With DFT-PBEsol, we obtain for Mn2 Si1 Ta1 (Fm-3m) a lattice constant a of 5.808 Å, a density of 10.81 g/cm³, a mean distance to the nearest neighbour of 2.515 Å and a shortest distance between two atoms of 2.515 Å.
Calculations on the (101) surface of Y5PdIn4 (P4/mmm) (10.3 Å film) with DFT-HSE06 (remark: doubtful: it includes the strain energy of another functional's geometry) yield a surface energy of 1.2 J/m2.
Calculations on a substitutional Pb impurity at the In site (site 3 of 3) in As2 In3 Sb1 (Cmc2₁) (8.33% Pb-doped) with DFT-PBEsol yield a computed gap between filled and empty levels of 0.000 eV.
With PET-OMat-S (machine-learned potential), we obtain for Mo4 Ni1 Rh3 Ti8 (Pm-3m) a transverse speed of sound in a polycrystal of 3.009 km/s and an elastic Debye temperature of 406.5 K.
Calculations on a substitutional Ti impurity at the Sc site (8-fold site) in Ag1 Ga2 Sc4 Zn1 (R-3m) (1 out of 16) with r2SCAN+D3(BJ) yield a density of states within about 0.4 eV of the Fermi level of 0.594 states/eV per atom, a spin polarisation near the Fermi level of 0.02 % and a largest spin moment on one atom of 1.310 μB.
With DFT-PBEsol, we obtain for the (0 1 0) Cs2 Pd1 Te2 surface (Immm) (8.2 Å slab) an electron affinity of 2.8 eV.
Calculations on a (110) film of CdSnSb2 (about 14 Å thick, with As for the outermost Sb) with DFT-r2SCAN yield an ionization potential of 4.8 eV.
Calculations on a neutral Ta vacancy defect in B4 Hf1 Ta1 (P6/mmm) (54-atom supercell, referenced to the pure elements) with DFT-HSE06 (remark: doubtful: it includes the strain energy of another functional's geometry) yield a formation energy of 1.5 eV.
Calculations on Mo2 Se3 Te3 Ti1 (Cm) with r2SCAN+rVV10 yield a lattice constant a of 14.44 Å, a lattice constant b of 3.482 Å, a lattice constant c of 9.123 Å, a density of 6.649 g/cm³, a mean distance to the nearest neighbour of 2.565 Å and a β of the conventional cell of 110.6 °.
Calculations on Ti8Co5Ir3 (I4/mmm) with DFT-r2SCAN yield a volume of 14 Å³/atom.
With DFT-r2SCAN, we obtain for the (1 0 1) Al1 Pd2 Pt1 surface (I4/mcm) (11.1 Å slab) a work function of 5.0 eV.
With DFT-r2SCAN, we obtain for Sn3Cd2S5 (C2/m) a mean distance from Sn to its 6 nearest neighbours of 2.885 Å.
Calculations on the (0 1 0) yttrium niobate surface (P2/c) (10.8 Å slab) with BLYP (remark: doubtful: it includes the strain energy of another functional's geometry) yield a surface energy of 1.1 J/m2.
Calculations on the (0 0 1) Cu5 Pt2 surface (C2/c) (13.6 Å slab) with DFT-HSE06 yield a density of states within about 0.2 eV of the Fermi level of 0.253 states/eV per atom.
With DFT-PBEsol, we obtain for neutral antisite Pt on the Ta sublattice (next to 6 Pt, 2 Rh and 4 Ta) in Pt5 Rh1 Ta6 (Immm) (36-atom supercell, referenced to the pure elements) a formation energy of 0.2 eV.
With DFT-r2SCAN, we obtain for the (1 1 0) Al1 Ge1 Ni1 surface (F-43m) (3.9 Å slab) a computed band gap of 0.0 eV.
With DFT-PBEsol, we obtain for a neutral Hg vacancy defect (site 2 of 4) in Cd1 Hg4 S8 Zn3 (P3m1) (48-atom supercell, referenced to the pure elements) a formation energy of 2.1 eV.
Calculations on As3 Cd2 K1 Mg2 (R-3m) with PET-MAD-S 1.6 (machine-learned potential) (remark: without LO-TO splitting) yield a highest zone-center phonon of 334 cm-1.
With MGGAC, we obtain for Ca1 Pb1 (P4/mmm) (remark: doubtful) a mean Fermi velocity of 10.57 10⁵ m/s.
With WC, we obtain for the (110) surface of Zr3Ti2Ag (P4/mmm) (8.7 Å film) (remark: doubtful: it includes the strain energy of another functional's geometry) a surface energy of 1.7 J/m2.
With HISS, we obtain for Cu8Ni4InSn3 (I4mm) (remark: doubtful: it includes the strain energy of another functional's geometry) an energy of mixing from Cu2NiSn and Cu2NiIn in the P4/nmm structure of 3.439 meV/atom.
With WC, we obtain for the (11-20) B1 Ca1 Si1 surface (P-6m2) (8.8 Å slab) (remark: doubtful: it includes the strain energy of another functional's geometry) a surface energy of 1.6 J/m2.
Calculations on a neutral Ca-on-Sr antisite (14-fold site) in Sr4CaAl9 (R-3m) (28-atom cell) with DFT-PBEsol yield a density of states within about 0.4 eV of the Fermi level of 0.462 states/eV per atom.
Calculations on a neutral Ir-on-Ta antisite in TaWIr6 (P4/mmm) (32-atom cell, from the pure elements) with r2SCAN+SOC (remark: doubtful: it includes the strain energy of another functional's geometry) yield a formation energy of 3.3 eV.
With DFT-r2SCAN, we obtain for Mn4Co8ZnIn3 (Pm-3m) (remark: doubtful) a bulk modulus of 132 GPa.
Calculations on an atomically thin sheet of S1 Se3 Sn1 Ta1 with MS2 (remark: doubtful) yield a work function of 5.3 eV.
With DFT-PBEsol, we obtain for Cu3Se2Cl2 (I213) a formation energy of -0.2 eV/atom.
With DFT-r2SCAN, we obtain for a neutral interstitial H atom in Ge1 Hf2 O8 Si1 (Cmmm) (24-atom host supercell) a computed widest gap near the Fermi level of 2.183 eV and a computed gap between filled and empty levels of 0.000 eV.
Calculations on a neutral interstitial Kr atom in B1 La2 Pd6 Sn1 (C2/m) (30-atom host supercell) with DFT-r2SCAN yield a largest shift of a host atom of 1.068 Å.
Calculations on B2 Co5 Ga1 (Immm) with DFT-HSE06 (remark: doubtful: it relaxed to a cell whose proportions differ from the given one's by over 8%) yield a computed band gap of 0.0 eV.
Calculations on Mn6Co5Ga (Cmmm) with DFT-PBEsol yield a volume of 11 Å³/atom.
With r2SCAN+SOC, we obtain for a neutral Sb vacancy defect in Bi2 Hf3 Pd4 Sb2 (Fmm2) (33-atom supercell, referenced to the pure elements) (remark: doubtful: it includes the strain energy of another functional's geometry) a formation energy of 4.3 eV.